Computed values

Calculations on GeMgO2 in P4mm, no. 99 (at 6 GPa) with rev-vdW-DF2 yield a volume change of -18.18 %.